First-principles data

| Compound | Space group | Case | Method | Remark | Result |
|---|---|---|---|---|---|
| Ti2ZnAl3 | Cmmm, no. 65 | - | DFT-LDA | - | average volume per atom 15 A^3/atom |
| Ti3AuN | P63/mmc, no. 194 | - | DFT (PBEsol) | - | formation energy -1.0 eV/atom |
| Sc4In2O | I4/mmm | - | LDA (VWN) | - | DOS near EF (about ±0.2 eV) 0.588 states/eV per atom |
| CoAsO4 | C2/m, no. 12 | P = 2 GPa | MACE-MPA-0+D3(BJ) (machine-learned potential) | without LO-TO splitting | top zone-centre optical mode 615 cm-1 |
| CuPd2 | I4/mmm, no. 139 | - | PET-OMAD-S (machine-learned potential) | - | c44 89.12 GPa; VRH Poisson's ratio 0.370; longitudinal wave velocity of the polycrystalline aggregate 4.666 km/s; vt (polycrystal) 2.118 km/s; Debye temperature from elastic wave velocities 298.5 K |
| BaCu2O3 | Cmmm, no. 65 | - | HSE06 hybrid DFT | doubtful: differences from other cells or methods may come from unequal k-meshes, smearings or other settings | ω_max(Γ) of the simulation cell 608.6 cm-1 |
| Ag2HgSnS2Se2 | Fmm2, no. 42 | - | r2SCAN meta-GGA | - | formation energy -0.3 eV/atom |
| ordered Si0.5Ge0.125Sn0.375 | P2, no. 3 | +2.4% [001] uniaxial strain | r2SCAN+SOC | - | theoretical band gap 0.0 eV |